| compound | space group | case | theory | remark | result | measured |
|---|---|---|---|---|---|---|
| Mo3W | Cmmm | uniaxial strain ε = -4.5% along [010] | r2SCAN | - | wavenumber of the lowest-lying optical phonon at the Brillouin zone centre (negative if imaginary) 94.57 1/cm | - |
| GaScN2 | R-3m | (0001) in-plane biaxial strain of -0.5% | PBEsol | - | wavenumber of the lowest-lying optical phonon at the Brillouin zone centre (negative if imaginary) 138.8 1/cm; average high-frequency dielectric constant 8.938 | - |
| Re2SSe3 | P-3m1 | - | PBE+D3(BJ) | - | wavenumber of the lowest-lying optical phonon at the Brillouin zone centre (negative if imaginary) 17.20 1/cm | - |
| BaSrHfPbO6 | Pmm2 | - | PBEsol | - | wavenumber of the lowest-lying optical phonon at the Brillouin zone centre (negative if imaginary) -117.3 1/cm | - |
| thorium monosilicide | P6_3/mmc | +3% strain along [0001], no Poisson relaxation | r2SCAN | - | wavenumber of the lowest-lying optical phonon at the Brillouin zone centre (negative if imaginary) -35.73 1/cm | - |
| CdMgSSe | Pmm2 | -3% biaxial (001) strain at constant perpendicular cell length | PBEsol | - | wavenumber of the lowest-lying optical phonon at the Brillouin zone centre (negative if imaginary) 48.87 1/cm; average high-frequency dielectric constant 5.498 | - |
| Al5Ni | P4/mmm | - | MACE-MPA-0 (machine-learned potential) | - | wavenumber of the lowest-lying optical phonon at the Brillouin zone centre (negative if imaginary) 72.01 1/cm | - |
| WMo | Cmmm | +2% biaxial strain in the (100) plane, other dimensions held | PBEsol | - | wavenumber of the lowest-lying optical phonon at the Brillouin zone centre (negative if imaginary) 132.7 1/cm | - |
| GaInSSe | - | nanosheet | PBE | - | wavenumber of the lowest-lying optical phonon at the Brillouin zone centre (negative if imaginary) 50.82 1/cm | - |
| NbTaN2 | Imm2 | - | PBEsol | - | wavenumber of the lowest-lying optical phonon at the Brillouin zone centre (negative if imaginary) 195.9 1/cm | - |
| AlInS3 | R3c | - | MACE-MPA-0 (machine-learned potential) | - | wavenumber of the lowest-lying optical phonon at the Brillouin zone centre (negative if imaginary) 79.67 1/cm | - |
| caesium cadmium fluoride | Pm-3m | - | PBE | doubtful | wavenumber of the lowest-lying optical phonon at the Brillouin zone centre (negative if imaginary) 79.11 1/cm | - |
| ZnCdS2 | P3m1 | - | PBE | - | wavenumber of the lowest-lying optical phonon at the Brillouin zone centre (negative if imaginary) 54.19 1/cm | - |
| LuHf2Zr | Pmm2 | - | PET-OMat-S (machine-learned potential) | - | wavenumber of the lowest-lying optical phonon at the Brillouin zone centre (negative if imaginary) 74.30 1/cm | - |
| Hf2BaSrO6 | P4/mmm | (110) in-plane biaxial strain of -0.8% | PBE | - | wavenumber of the lowest-lying optical phonon at the Brillouin zone centre (negative if imaginary) 34.55 1/cm | - |
| WHfN2 | P3m1 | - | PET-OMat-S (machine-learned potential) | - | wavenumber of the lowest-lying optical phonon at the Brillouin zone centre (negative if imaginary) 101.1 1/cm | - |
| InAlNSb | Pmm2 | - | PBEsol | - | wavenumber of the lowest-lying optical phonon at the Brillouin zone centre (negative if imaginary) 79.14 1/cm | - |
| molybdenum(IV) selenide | - | nanosheet, biaxially strained in plane by -1% | r2SCAN | - | wavenumber of the lowest-lying optical phonon at the Brillouin zone centre (negative if imaginary) 168.7 1/cm | - |
| Zn2HgCdS4 | Cm | - | MACE-MPA-0 (machine-learned potential) | - | wavenumber of the lowest-lying optical phonon at the Brillouin zone centre (negative if imaginary) 34.68 1/cm | - |
| TiSn2HfO8 | C2/m | - | SevenNet-l3i5 (machine-learned potential) | - | wavenumber of the lowest-lying optical phonon at the Brillouin zone centre (negative if imaginary) 101.4 1/cm | - |
| Al3NP2 | P3m1 | +1.5% biaxial strain in the (0001) plane | PBE | - | wavenumber of the lowest-lying optical phonon at the Brillouin zone centre (negative if imaginary) 95.33 1/cm | - |
| LaBa2SbO6 | R-3 | (0001) in-plane biaxial strain of +1% | r2SCAN | - | wavenumber of the lowest-lying optical phonon at the Brillouin zone centre (negative if imaginary) 56.32 1/cm | - |
| trigonal tellurium | P3_121 | uniaxial strain ε = -1.5% along [11-20] | PET-OMAD-S (machine-learned potential) | - | wavenumber of the lowest-lying optical phonon at the Brillouin zone centre (negative if imaginary) 66.78 1/cm | - |
| rutile titanium(IV) oxide | - | (001) in-plane biaxial strain of -0.5% | Buckingham (force field) | - | wavenumber of the lowest-lying optical phonon at the Brillouin zone centre (negative if imaginary) 135.7 1/cm | - |
| CuGaO2 | P4mm | - | LDA | - | wavenumber of the lowest-lying optical phonon at the Brillouin zone centre (negative if imaginary) 103.0 1/cm | - |
| wurtzite AlSb | P63mc | -2.25% uniaxial strain along [0001], other dimensions held | RPBE+D3 | - | wavenumber of the lowest-lying optical phonon at the Brillouin zone centre (negative if imaginary) 42.15 1/cm | - |
| Zn3S2Te | I-4m2 | - | PBE | - | wavenumber of the lowest-lying optical phonon at the Brillouin zone centre (negative if imaginary) 60.24 1/cm | - |
| Co2PtFe3 | P4/mmm | - | PET-OMat-S (machine-learned potential) | - | wavenumber of the lowest-lying optical phonon at the Brillouin zone centre (negative if imaginary) 79.40 1/cm | - |
| LiRhSc2 | Fm-3m | - | SevenNet-0 (machine-learned potential) | - | wavenumber of the lowest-lying optical phonon at the Brillouin zone centre (negative if imaginary) 45.66 1/cm | - |
| AlInScN3 | P3m1 | (0001) in-plane biaxial strain of +1% | PBEsol | - | wavenumber of the lowest-lying optical phonon at the Brillouin zone centre (negative if imaginary) 129.9 1/cm; average high-frequency dielectric constant 8.301; polarization-averaged long-wavelength refractive index 2.881; refractive index difference ne − no -0.024 | - |
| fluorite thorium(IV) oxide | - | (001) in-plane biaxial strain of +1% | PBEsol | - | wavenumber of the lowest-lying optical phonon at the Brillouin zone centre (negative if imaginary) 271.1 1/cm; average high-frequency dielectric constant 4.872; polarization-averaged long-wavelength refractive index 2.207; refractive index difference ne − no -0.018 | unstrained ThO2 (Fm-3m): electronic permittivity 4.3 (square of refractive index above lattice frequencies), refractive index 2.17 (at 589 nm) |
| GaCa2LiO4 | P4/mmm | - | MACE-MPA-0 (machine-learned potential) | - | wavenumber of the lowest-lying optical phonon at the Brillouin zone centre (negative if imaginary) -152.0 1/cm | - |